DFT results

dissociative attachment of a free electron to SOF3 (gas phase, products SF3⁻ and O)
functional: r2SCAN-D4//ωB97X-D3(BJ)
remark: not checked against measurements
thermochemical threshold energy at 0 K: 1.53 eV

gas-phase dissociative electron attachment e⁻ + GeMe2Cl → GeMeCl + CH3⁻
functional: PBE0-D3(BJ)//ωB97X-D3(BJ)
remark: not checked against measurements
thermochemical threshold energy at 0 K: 1.84 eV

gas-phase dissociative ionization e⁻ + Si(NHtBu) → Si⁺ + NHtBu + 2 e⁻
functional: ωB97M-V//ωB97X-D3(BJ)
remark: not checked against measurements
thermochemical threshold energy at 0 K: 12.10 eV

gas-phase dissociative ionization e⁻ + Ni(CO)2(NCMe) → Ni(CO)2⁺ + MeCN + 2 e⁻, NCMe: acetonitrile
functional: PBE0-D3(BJ)//ωB97X-D3(BJ)
remark: not checked against measurements; the double hybrid and the other functionals disagree
thermochemical threshold energy at 0 K: 8.51 eV